| compound | case | theory | remark | binding energy (positive if bound) relative to a free NH radical (charge +1 before and after) [eV] | binding energy (positive if bound) relative to a free NH radical (charge 0 before and after) [eV] | binding energy (positive if bound) relative to a free NH radical (Fermi level at the VBM of 4H-SiC) [eV] | binding energy (positive if bound) relative to a free NH radical (Fermi level at mid-gap of 4H-SiC) [eV] | binding energy (positive if bound) relative to a free NH radical (Fermi level at the CBM of 4H-SiC) [eV] |
|---|---|---|---|---|---|---|---|---|
| an O vacancy with added NH near the interface of SiO2 on the polar faces of 4H-SiC | 0.7 Å into the amorphous SiO2 from interface 2, the C face, (000-1), of 4H-SiC against SiO2 | HISS | one site in one model; not checked against measurements | 5.80 | 5.00 | 5.54 | 5.00 | 5.00 |